{"compound": "orthorhombic Gd2GaSbO7", "space_group": "Imma, No. 74", "method": "DFT-r2SCAN", "E_above_hull [meV atom⁻¹]": 1, "cohesive energy per atom [eV/atom]": 5.79, "calculated density [g/cm^3]": 7.57, "formation energy per atom including spin-orbit coupling [eV/atom]": -2.756}
{"compound": "RbAgAuBr6", "space_group": "P1", "method": "r2SCAN+rVV10", "atomic volume [Å^3/atom]": 33.2}
{"compound": "rhombohedral CaB2S4", "space_group": "R-3, No. 148", "method": "DFT-r2SCAN", "nearest-neighbour bond length d(B–S) [Å]": 1.79, "nearest-neighbour bond length d(Ca–S) [Å]": 2.90}
{"compound": "orthorhombic tin(II) chloride phosphate (Sn2(PO4)Cl)", "space_group": "Ama2, No. 40", "method": "DFT-r2SCAN", "dE_g/dP [meV/GPa]": -30.5, "computed bandgap volume deformation potential αV [eV]": 0.95, "computed logarithmic volume derivative of the minimum direct bandgap [eV]": 0.10, "modulus of hydrostatic compression [GPa]": 31.1}
{"compound": "monoclinic Cs3YNp2Se6", "space_group": "C2/m, No. 12", "method": "r2SCAN+rVV10", "hole effective mass at 11 degrees from the crystallographic a direction [m₀]": 0.60, "m* of holes at 11° from the normal to (001) [m₀]": 3.8, "hole mass along the b-axis [m₀]": 4.3}
{"compound": "triclinic La13Al2", "space_group": "P-1, No. 2", "method": "DFT-r2SCAN", "5d-projected local density of states at the Fermi level per eV per lanthanum atom": 0.97, "4f-projected local density of states at the Fermi level per eV per lanthanum atom": 0.11, "3p-projected local density of states at the Fermi level per eV per aluminum atom": 0.41}
{"compound": "orthorhombic Ni3RuSi2", "space_group": "Pmc21, No. 26", "method": "DFT-r2SCAN", "nearest-neighbour bond length d(Ni–Si) [Å]": 2.19, "nearest-neighbour bond length d(Ru–Si) [Å]": 2.42}
{"compound": "rhombohedral SrRhZnGa", "space_group": "R3m, No. 160", "method": "DFT-r2SCAN", "average atomic basin volume of strontium from Bader analysis [Å^3]": 21.6, "average atomic basin volume of rhodium from Bader analysis [Å^3]": 26.8, "average atomic basin volume of zinc from Bader analysis [Å^3]": 20.5, "average atomic basin volume of gallium from Bader analysis [Å^3]": 20.1}
{"compound": "YNi4Pt", "space_group": "F-43m", "method": "DFT-r2SCAN", "DOS at the Fermi level [per eV per atom]": 1.02}
{"compound": "rhombohedral CaGeF", "space_group": "R-3m, No. 166", "method": "DFT-r2SCAN", "compression modulus [GPa]": 67}
{"compound": "orthorhombic V2WRh5", "space_group": "Pbam, No. 55", "method": "DFT-r2SCAN", "Im ε_inter at ħω = 0.5 eV": 105, "Im ε_inter at ħω = 0.75 eV": 110, "Im ε_inter at ħω = 1 eV": 92, "Im ε_inter at ħω = 1.25 eV": 72, "Im ε_inter at ħω = 1.5 eV": 55, "Im ε_inter at ħω = 2 eV": 41}
{"compound": "Na3HgF6", "space_group": "R3", "method": "DFT-r2SCAN", "m(Hg) [Bohr magnetons]": 0.29}